According to DFT (r2SCAN), trigonal RbK2I3 [P-3m1] has a min. optical phonon freq. at Γ (imag. as negative) of 41.39 1/cm.
At the DFT-PBEsol level, trigonal La2Rh [P-3m1] shows a min. optical phonon freq. at Γ (imag. as negative) of 69.01 1/cm, a phonon-limited basal-plane resistivity at 300 K of 51.68 uOhm cm, a phonon resistivity ρ_ph parallel to c at T = 300 K of 65.48 uOhm cm, an electron-phonon coupling constant λ of 0.762 and an electron mean free path (EMFP) at 300 K of 2.809 nm.